{"formula": "Ti4Mo3Pt", "sg": "Pmmm", "xc": "DFT (r2SCAN)", "ρ × λ (worst axis) [×10⁻¹⁶ Ω m²]": 10.5}